Computed values

Q: What does MS-PBEl give for RuNi2Al3 (space group P-3m1) (-0.75% biaxial strain in the (11-20) plane)?
A: The DOS near EF (about ±0.2 eV) is 0.500 states/eV per atom.

Q: What does MVS give for V₄N (space group Pm-3m) (-1% biaxial strain parallel to (110))?
A: The DOS near EF (about ±0.2 eV) is 1.105 states/eV per atom.

Q: What does r2SCAN+SOC give for Y₂PbC (space group P6₃/mmc) (at the lattice parameters of Y₂SnC)?
A: The DOS near EF (about ±0.2 eV) is 0.391 states/eV per atom.

Task: estimate the PBEsol result for FeCl2F6 (space group R-3) (at 4.5 GPa).
Answer: DOS near EF (about ±0.2 eV) 0.524 states/eV per atom, DOS spin polarization near EF 92.31 % and maximum site-projected spin moment 2.151 Bohr magnetons

Q: What does r2SCAN+rVV10 give for SeTe (space group C2/m)?
A: The DOS near EF (about ±0.2 eV) is 0.271 states/eV per atom and the Fermi velocity averaged over the Fermi surface is 8.079 10⁵ m/s.

Task: estimate the optB88-vdW result for Nb₅Sb (space group Cmmm).
Answer: DOS near EF (about ±0.2 eV) 0.887 states/eV per atom

Task: estimate the r2SCAN result for ZrTi2PdSi4 (space group Pm) (+2.4% biaxial strain in the (010) plane).
Answer: DOS near EF (about ±0.2 eV) 0.431 states/eV per atom, strain energy Es 10.81 meV atom⁻¹ and average in-plane stress (tensile positive) 4.629 GPa

Task: estimate the PBEsol result for Co2S3 (space group R-3c).
Answer: DOS near EF (about ±0.2 eV) 0.278 states/eV per atom